Computed values

Within DFT (PBEsol), the (001) facet of Sc$_2$S$_3$ (discandium trisulfide) in Fddd (21.8 Å thin film) is found to have an IP of 5.42 eV.

Within HSE12, the (001) facet of VMoTaO$_6$ (vanadium molybdenum tantalum oxide) in P$\bar{4}$2$_1$m (17.1 Å thin film) is found to have an IP of 4.78 eV.

Within DFT (PBEsol), the (100) facet of AgZn$_2$BO$_4$ in I$\bar{4}$2m (11.8 Å thin film) is found to have an IP of 6.52 eV.

Within HSE06 hybrid DFT, the (010) surface of InGaAs2 in Pmc21 (14.4 Å film) is found to have an IP of 5.13 eV.

Neutral Se$_{Te}$ in a sheet of Mo$_2$Se$_3$Te (supercell size: 36 atoms) was studied in vdW-DF2 (remark: doubtful), where its IP equals 5.77 eV.

Within r2SCAN meta-GGA, the (001) facet of K$_2$NaNbSe$_4$ (potassium sodium niobium selenide) in I$\bar{4}$2m (10.9 Å thin film) is found to have an IP of 5.54 eV.

Within HSEsol, a 2D form of Hf$_2$ZrS$_4$Se$_2$ in C2 (1-layer) is found to have an IP of 6.69 eV.

A sheet of ScOCl in Pmmn (2 layers) was studied in rVV10, where its IP equals 8.38 eV.

The (010) facet of In$_3$GaP$_3$Sb in Amm2 (16.7 Å thin film) was studied in HSE06 hybrid DFT, where its IP equals 4.86 eV.

The (11$\bar{2}$0) facet of In$_4$P$_3$Sb in R3m (6.4 Å thin film) was studied in SCAN+rVV10, where its IP equals 5.24 eV.

The (100) facet of Zn$_6$S$_5$Se in C2 (5.7 Å thin film) was studied in HSE06 hybrid DFT, where its IP equals 6.52 eV.

Within HSE06 hybrid DFT, the (10-11) surface of MgZn2N2 in P-3m1 (10.2 Å film) is found to have an IP of 4.20 eV.

Within r2SCAN meta-GGA, the (11$\bar{2}$0) facet of MnPbTeO$_6$ in P312 (5.1 Å thin film) (remark: not the ground state) is found to have an IP of 6.70 eV.

The (010) surface of CuCd2InSe4 in Cm (6.3 Å film) was studied in HSE06 hybrid DFT, where its IP equals 5.46 eV.

A sheet of RhSbS3 in P21/m (1 layer) was studied in HISS, where its IP equals 5.85 eV.

The (101) facet of BeCu$_2$I$_4$ (beryllium copper iodide) in I$\bar{4}$2m (15.8 Å thin film) was studied in SG4, where its IP equals 5.18 eV.

Within DFT (PBEsol), the (010) facet of CuVO$_3$ (copper vanadium oxide) in Cm (9.4 Å thin film) is found to have an IP of 4.88 eV.

Within HSE06 hybrid DFT, the (11$\bar{2}$0) facet of HgZn$_2$S$_2$Se in P3m1 (4.0 Å thin film) is found to have an IP of 6.47 eV.

The (010) surface of MgZnTe2 in Pna21 (17.7 Å film) was studied in PBEsol+D3(BJ), where its IP equals 5.50 eV.

Within DFT (PBEsol), the (110) facet of Ca$_2$MgWN$_4$ (calcium magnesium tungsten nitride) in Pmn2$_1$ (9.5 Å thin film) is found to have an IP of 3.66 eV.

The (100) facet of NaO$_2$Cl in C2/c (5.8 Å thin film) was studied in DFT-LDA, where its IP equals 5.36 eV.

The (100) surface of HfO2 in C2/m (7.7 Å film) was studied in DFT-LDA, where its IP equals 7.17 eV.

A 2D sheet of TaGaOCl₄ in C2 (N = 3 layers) was studied in DFT (PBEsol), where its IP equals 7.01 eV.

A 2D form of CrSCl (chromium thiochloride) in Pmmn (layer count 2) was studied in rVV10, where its IP equals 6.31 eV.